DFT results

We ran r2SCAN meta-GGA on gallium substituting for silicon adjacent to carbon substituting for silicon (Ga<sub>Si</sub>–C<sub>Si</sub>) in alpha-quartz SiO<sub>2</sub> [P3<sub>2</sub>21, no. 154] (charge state 0, C1 symmetry) and found that its bond length C-O (the shortest at the defect) is 1.237 Å and its net spin moment is 1 μB. When a C atom (in C5HF6O2; bonded to O and 2 C; one of 2 alike) of reacted hexafluoroacetylacetone (enol) (split into C5HF6O2 (on Hf) and H (on O)) on hydroxylated m-HfO<sub>2</sub>(-111) with terminal and bridging OH coverages of 2.3 and 2.3 nm⁻² (surface coverage 0.76 nm⁻²) is calculated with r²SCAN+rVV10 (remark: other products may be lower), the bond length C-O is 1.24 Å, the shortest bond length C-C is 1.40 Å, the longest bond length C-C is 1.55 Å and the height above the adsorbate-free surface's top heavy atom is 1.6 Å. When a C atom (in CO; bonded to O, and to 3 Mo of the surface) of the adsorbed product of the step CoCp(CO)2 → Co(C5H5)(CO)* + CO* on bare Mo(110) (coverage 0.89 per nm²) is calculated with r²SCAN+rVV10 (remark: the product may have lower forms), the bond length C-O is 1.28 Å, the shortest bond length C-Mo (to the surface) is 1.96 Å, the longest bond length C-Mo (to the surface) is 2.32 Å and the height above the adsorbate-free surface's top heavy atom is 1.4 Å. When a C atom (in C5HF6O2, which has no bond to the surface; bonded to O and 2 C; one of 2 alike) of reacted hexafluoroacetylacetone (enol) (split into C5HF6O2 (with no bond to the surface) and H (on N)) on β-Si<sub>3</sub>N<sub>4</sub> (0001) facet functionalized with NH<sub>2</sub> at 6.0/nm² and NH at 6.0/nm² (surface coverage 0.67 nm⁻²) is calculated with r²SCAN+rVV10 (remark: other products may be lower), the bond length C-O is 1.24 Å, the shortest bond length C-C is 1.41 Å, the longest bond length C-C is 1.55 Å and the height above the adsorbate-free surface's top heavy atom is 2.8 Å. When a C atom (bonded to O and Co, and to Ni of the surface) of intact adsorbed Co(CO)3(NO) on pristine NiAl (110) facet (surface coverage 1.08 nm⁻²) is calculated with r²SCAN+rVV10, the bond length C-O is 1.17 Å, the bond length C-Co is 1.94 Å, the bond length C-Ni (to the surface) is 1.89 Å and the height above the adsorbate-free surface's top heavy atom is 1.9 Å.